r2SCAN meta-GGA gives CaBiSbO6 (#149) an electron band mass of 0.44 m_e.

MS-PBEl gives anti-Ruddlesden-Popper Sr4Sb2O (#139) an electron band mass of 0.24 m_e.

PBEsol+D3(BJ) predicts that Cd4ZnS5 (I-4) has an electron band mass of 0.13 m_e.

DFT (PBEsol) gives CdZn2Te3 (#44) an electron band mass of 0.07 m_e.

BEEF-vdW gives Sr2ScO3Cl (#129) an electron band mass of 0.53 m_e.

r2SCAN meta-GGA predicts that Y2ScGaN4 (#12) has an electron band mass of 0.32 m_e.

HSE03 gives a sheet of cadmium iodide (#164) (layer count 2) an electron band mass of 0.44 m_e.

DFT (PBEsol) predicts that Mg2CdHgTe2Se2 (#1) has an electron band mass of 0.11 m_e.

rev-vdW-DF2 predicts that InGa3Se3S (#6) has an electron band mass of 0.11 m_e.

AM05 predicts that Sc4TeSe5 (#5) has an electron band mass of 1.26 m_e.

r2SCAN meta-GGA predicts that Li3VS3Se (R3m) has an electron band mass of 2.22 m_e.

PBEsol+D3(BJ) gives Ca2AgAu3Ge2S4Se4 (#3) an electron band mass of 0.33 m_e.

r2SCAN meta-GGA gives Sc3AlAs4S16 (I-4) an electron band mass of 0.82 m_e.

DFT (PBEsol) gives MgPb2SnSe2S2 (#11) (remark: doubtful: the gap is so narrow that the bands may be inverted) an electron band mass of 0.23 m_e.

HLE17 predicts that Pb3GeSe4 (Pm) has an electron band mass of 0.39 m_e.

r2SCAN meta-GGA gives Hf3ZrPt4Al2Bi2 (#5) an electron band mass of 0.65 m_e.

DFT-LDA predicts that Tl2MnBr6 (Fm-3m) has an electron band mass of 0.37 m_e.

DFT (PBEsol) gives Rb3KCl8 (P1) (remark: doubtful) an electron band mass of 1.29 m_e.

MVS predicts that Li2AgAsSe3S (#8) has an electron band mass of 0.51 m_e.

DFT (PBEsol) gives Mg2Hg4MnZnTe8 (#121) (remark: doubtful: the gap is so narrow that the bands may be inverted) an electron band mass of 0.03 m_e.

r2SCAN+rVV10 gives a sheet of ScTl5S4 (#12) (layer count 2) an electron band mass of 0.36 m_e.

optB86b-vdW gives Pb3SSeTe (#12) (remark: doubtful) an electron band mass of 0.14 m_e.

TASK gives Cs3Bi3S3TeSe2 (#8) an electron band mass of 0.27 m_e.

DFT (PBEsol) predicts that In3AlGaP2As3 (#6) (remark: doubtful: the gap is so narrow that the bands may be inverted) has an electron band mass of 0.03 m_e.